- ScNi6AsP3 (space group P-6m2, No. 187), -1.2% uniaxial strain along [0001]: GGA-PBE calculated band gap 0.00 eV
- lanthanum yttrium scandium oxide LaYSc2O6 (space group P4/mmm, No. 123): SevenNet-0 (machine-learned potential) (remark: without LO-TO splitting) highest zone-center phonon 767 cm-1
- Hg5SSe4 (space group R3m, No. 160), +2% uniaxial strain along [0001], other dimensions held: GGA-PBEsol mean distance to the nearest neighbour 2.643 Å, shortest distance from Se to its first shell of neighbours 2.668 Å, longest distance from Se to its first shell of neighbours 2.691 Å
- Bi2SSeTe (space group R3m): LDA (VWN) calculated smallest direct gap 0.692 eV